Simulation summary

When rutile TiO2 with 2 Ti replaced by La and 2 interstitial lithium in a supercell of 8 formula units (lowest in energy of the arrangements tried, relaxed to σ_ij = 0, P1 space group, indexed on the ideal rutile cell with a ≤ b) is calculated with LDA (remark: the same calculation in PBEsol on the r2SCAN+rVV10 structure missed its lab check; the rutile cell is partly reconstructed; another form of the cell is lower in this method), the high-frequency dielectric constant along a is 4.99, the ε_∞ along b is 4.87 and the high-frequency dielectric constant along c is 5.16.

When the aqueous equilibrium [TeF(OH)3(H2O)] ⇌ [TeOF(OH)2]⁻ + H2O + H⁺ is calculated with ωB97M-V/SMD//B3LYP-D4 with no outer waters and a literature proton hydration energy (remark: this method missed its lab check; the method's mean absolute error on like measurements is 4.1 log units), the acid ionization constant (pK_a) at 25 °C is 4.9 and the standard Gibbs free energy of reaction at 25 °C is 28.2 kJ/mol.

We ran r2SCAN on B on Ga's site next to Mg on Ga's site in wurtzite GaN in P63mc (charge 0, C1 symmetry, atom: the defect's B, with 3 N as neighbours) and found that its largest wavenumber from the one-atom partial Hessian (rest of the lattice frozen) is 857 cm^-1, its single-atom vibrational frequency along the axis of intermediate stiffness with all other atoms frozen is 761 cm^-1 and its Einstein wavenumber along the softest principal axis (all other atoms fixed) is 631 cm^-1.

We ran optB88-vdW on rev-vdW-DF2 geometries on an ordered monolayer of the amine C12H27N (R-NH2 → RNH2*, R = dodecyl) on unmodified iridium (111) (remark: not checked against measurements; a thicker slab probably binds a little more strongly; a small difference, which magnifies errors) and found that its energy change per molecule added on taking the packing density from 3.93 to 4.49 per nm² (negative if energy is released) is -1.4 eV and its energy change per molecule added on taking the packing density from 4.49 to 5.24 per nm² (negative if energy is released) is -1.5 eV.

We ran r2SCAN on HSE06 geometries on a nearest-neighbor F(O)–W(Hf) pair in HfZrO4 in Pc (polar orthorhombic phase, Hf and Zr in alternate (001) planes, charge -1, spin 1, on the O site with 2 Hf and 1 Zr at a mean 2.11 Å, about C1 symmetry, nucleus: O with 2 Zr at 1.99 to 2.10 Å and 1 W at 2.06 Å, 2.06 Å from the atom with the most spin) and found that its ∫(ρ↑ − ρ↓) dV over the atom's Voronoi cell is 0.095 electrons.

When CH3CH(CH3)NC(CH3)N(ads) → CH3CH(CH3)NCCH3(ads) + N(ads) on Al/Cu-terminated θ-CuAl2(101) is calculated with RPBE//rev-vdW-DF2 (remark: the surface itself rearranges), the E_TS − E_IS, with the adsorbed reactant as initial state is 1.46 eV.

We ran PBEsol on Rh_n (n = 3) on an α-cristobalite SiO2(101) slab carrying 4.9 surface NH2 groups/nm² (lowest-energy isomer identified, without surface reaction) (remark: the same calculation in r2SCAN+rVV10 missed its lab check; may include a change of the surface itself; an atom lies within the surface; rests on an intact structure that is metastable against reacting with the surface; the surface is metastable, as it has a lower form) and found that its dissociation energy for loss of one atom as an isolated adatom is -0.09 eV.

When the metal atom (of those within 4 Å) whose 1s level changes most at interstitial H (charge +1) in amorphous phase of In-Ga-Zn-O with 4:1:1 cation stoichiometry is calculated with HSE06 ΔSCF on r2SCAN geometries (remark: not checked against measurements; a learned potential made the glass; some sites include a lasting rearrangement of the glass), the 1σ spread of the Zn 2p core-level binding-energy shift over 4 sites where that atom is Zn is 0.42 eV.

We ran rev-vdW-DF2//r2SCAN+rVV10 on the removal of one surface atom as Ag(g) on O-covered Ag(100) at a coverage of 12.0 O atoms/nm², starting from the clean surface (1.33 nm² surface cell) (remark: not checked against measurements; a rebuilt layer, which a real surface needn't reach; an upper bound) and found that its removal energy at the easiest site found, with any ligands taken from the surface is 2.62 eV.

We ran HSE06//r2SCAN+rVV10 on the reaction HCl(g) → Cl(surface) + 1/2 H2(g) on initially bare In0.5Ga0.5As(110), after adsorbing 2.7 Cl per nm² (1.46 nm² cell) (remark: r2SCAN+rVV10 missed its lab check on metals; a rebuilt layer, which a real surface needn't reach; the alloy is an ordered stand-in) and found that its mean ΔE_rxn from zero up to this coverage is -0.82 eV.

When Ga–O bond cleavage in Ga(OH)F(H2O)-OGa(OH)2(H2O) (a cluster model of Ga2O3) by HF together with H3O⁺ in aqueous solution (1 M pre-complexed etchant, +3 explicit H2O, new metal-ligand bond forms first) is calculated with PBE0-D3(BJ)/SMD//B3LYP-D4 (remark: this method missed its lab check; includes the metal's uptake of water; the metal may hold too few waters; forms with a further bridge, which can be much lower, were left out), the ΔG of the reactant complex vs. separated reactants (25 °C) is -42.5 kJ/mol, the first transition-state free energy referenced to the reactants at infinite separation (gallium–fluorine bond formation, 25 °C) is -31.7 kJ/mol, the Gibbs energy change at 25 °C from the separated reactants to the first intermediate (bond uncleaved, metal bearing a new group other than water) is -55.9 kJ/mol, the relative Gibbs energy of TS2 (hydrogen transfer, 25 °C, separated reactants as zero) is -26.4 kJ/mol, the Gibbs energy of the 2nd intermediate with respect to the infinitely separated reactants at 25 °C (bond retained, new group other than water coordinated to the metal) is -24.3 kJ/mol and the Gibbs free energy change from the isolated reactants to transition state 3 (gallium–oxygen bond scission) at 25 °C is -29.3 kJ/mol.

We ran DD-r2SCAN on a nearest-neighbor B(C)–v(C) pair in cubic diamond (C) (spin state with total moment 0 μB for defect charge +1 and 1 μB for defect charge 0) (remark: such barriers missed their lab check, and real ones can be far lower) and found that its E_b,p (classical, CC diagram, q = 0 before capture) is 1.22 eV and its hole capture barrier from Marcus theory (initial charge state 0) is 1.06 eV.